| compound | space group | case | theory | remark | result |
|---|---|---|---|---|---|
| BiIrTi<sub>6</sub> | Pm-3 | - | HSE06 | - | Poisson's ratio (Hill average) 0.314; longitudinal speed of sound in a polycrystal 5.252 km/s; transverse speed of sound in a polycrystal 2.733 km/s; elastic Debye temperature 355.5 K |
| Ni<sub>2</sub>O<sub>7</sub>Y<sub>2</sub> | Fd-3m | - | HISS | - | Poisson's ratio (Hill average) 0.253; longitudinal speed of sound in a polycrystal 8.398 km/s; transverse speed of sound in a polycrystal 4.831 km/s; elastic Debye temperature 731.4 K |
| carbon ditelluride (CTe<sub>2</sub>) | Cmce | 4 GPa | LDA | doubtful | Poisson's ratio (Hill average) 0.262 |
| LiLuNiSi | F-43m | - | HSE06 | - | Poisson's ratio (Hill average) 0.259; longitudinal speed of sound in a polycrystal 4.921 km/s; transverse speed of sound in a polycrystal 2.809 km/s; elastic Debye temperature 383.1 K |